DFT results

Crystal & Space group & Case & Method & Remark & Ionization energy [eV] \\
\hline
ordered Sb$_2$Se$_{1.5}$Te$_{1.5}$ & Pm, #6 & isolated sheet, 2-layer-thick film & PBE+D3 & doubtful & 5.2 \\
BiSbI$_6$ & R3, #146 & isolated sheet, 3-layer-thick film & HSE06@PBE & - & 6.5 \\
6H-CdI2 & P-3m1 & sheet, 2 layers & HSE06 & - & 6.9 \\
TiGe$_2$O$_6$ (001) surface & C2, #5 & 5.9 Å thin film & HSE06 & - & 9.0 \\